Calculated properties

calcium palladium copper phosphide (Ca2PdCuP2) (P-6m2), under biaxial strain of +2% in the (0001) plane, other dimensions fixed
functional: HSE06
density of states within about 0.2 eV of the Fermi level: 0.147 states/eV per atom

intermetallic Co5Fe (Cmmm), lattice parameters set to Cu5Fe values
functional: OFR2
density of states within about 0.2 eV of the Fermi level: 0.852 states/eV per atom
spin polarisation near the Fermi level: -65.92 %
largest spin moment on one atom: 2.817 μB

intermetallic FeRuPt4Ni4 (P4mm), ε_biax = +1.5% in the (110) plane
functional: HSEsol
density of states within about 0.2 eV of the Fermi level: 0.423 states/eV per atom
spin polarisation near the Fermi level: -21.95 %
largest spin moment on one atom: 3.421 μB

PdNSe2F6 (Cmmm)
functional: HSE06+D3(BJ)
remark: doubtful: the k-mesh, or the interpolation on it, may be too coarse
density of states within about 0.2 eV of the Fermi level: 0.055 states/eV per atom